DFT results

- Ni3Al in contact with a-HfSiO4: r²SCAN (remark: a learned potential made the glass; this method failed a lab check: effective work function on HfO₂) EWF 4.421 eV
- orthorhombic PbZrO3(001) (distorted by relaxation)/hexagonal WN(10-12) interface: r²SCAN+rVV10 (remark: it rests on a soft mode; an idealized interface; this method failed its lab check) inverse interfacial capacitance density including ionic relaxation 0.2 m²/F, relaxed-ion equivalent oxide thickness change ΔEOT 0.1 Å
- monoclinic MoO2(010)/trigonal BaMg2Sb2(0001) interface: r²SCAN+rVV10 shortest interatomic distance across the interface 1.97 Å, interface dipole Δ 1.90 eV
- AuGa/AlN(0001) metal-semiconductor junction: r²SCAN with HSE06 band edges (remark: this method failed its lab check) electron barrier height 2.55 eV, hole barrier height 3.06 eV